VMo7 (space group P4/mmm), (111) surface / r2SCAN / surface energy 3.4 J/m^2
orthorhombic Pt3Ga2GeSi3 (space group Pcca, No. 54), (101) slab / r2SCAN / surface energy 1.1 J/m^2
tetragonal LiY2AgTe4 (space group P-4, No. 81), (001) slab / r2SCAN+rVV10 / surface energy 0.6 J/m^2
tetragonal Ir5B2P (space group I4/mcm, No. 140), (001) slab / r2SCAN / surface energy 1.1 J/m^2
trigonal BiSiBO5 (space group P3_1, No. 144), (11-20) slab / r2SCAN (remark: may be polar) / surface energy 0.7 J/m^2
hexagonal La3TaS7 (space group P6_3, No. 173), (10-10) slab / r2SCAN / surface energy 0.4 J/m^2
orthorhombic Hf3GeSi5 (space group Cmcm, No. 63), (331) slab / PBEsol / surface energy 1.6 J/m^2
hexagonal RePt2 (space group P6_3/mmc, No. 194), (0001) slab / r2SCAN / surface energy 1.7 J/m^2
monoclinic PdPtGaAl (space group P2_1, No. 4), (010) slab / r2SCAN / surface energy 1.4 J/m^2
tetragonal ScPt5Ge (space group P4/mmm, No. 123), (111) slab / r2SCAN / surface energy 1.9 J/m^2
orthorhombic YPd2Si (space group Pnma, No. 62), (201) slab / PBEsol / surface energy 1.6 J/m^2
orthorhombic Cs6TaO4 (space group C222_1, No. 20), (001) slab / r2SCAN+rVV10 (remark: perhaps lowered by a distortion) / surface energy 0.1 J/m^2